Calculated properties

When the Ag-Pd-Sn compound Ag3Pd2Sn (#5) (at p = 5 GPa) is calculated with AM05, the calculated band gap is 0.0 eV.

We ran r2SCAN+SOC on cobalt sulfide (CoS) (#87) and found that its calculated band gap is 0.0 eV.

We ran DD-PBE0 on C18H8N4O2 (#12) (-2% [100] uniaxial strain) and found that its calculated band gap is 3.6 eV.

When Hf4 S3 Se7 Sn1 (#156) (-0.8% [1-100] uniaxial strain) is calculated with PBE0, the calculated band gap is 1.6 eV.